DFT results

hybrid DFT (HSE06) run on Si dangling bond back-bonded to two Si and one O near the HfSiO₄/Si(001) interface, 0.6 Å into the Si from interface 2, the lower (001) face of Si against HfSiO4, total charge 0, reaction: Si-H + HF → Si-F + H2 (remark: one path at one site in one model; an end point may not be fully relaxed; the path dips below its start; not checked against measurements) finished: energy of the initial state relative to the neutral passivated site alone and HF in the gas = -0.09 eV
RPBE run on SiO2 on Si(001), Si dangling bond (backed by three Si, a centre of the Pb family) near the interface, 0.9 Å into the Si from interface 1, total charge 0, reaction: Si-H + HF → Si-F + H2 (remark: one path at one site in one model; not checked against measurements) finished: energy of the initial state relative to the neutral passivated site alone and HF in the gas = 0.52 eV, energy of the transition state relative to the neutral passivated site alone and HF in the gas = 1.76 eV, energy of the final state relative to the neutral passivated site alone and HF in the gas = -0.36 eV, reaction energy from separated reactants to separated products = -0.75 eV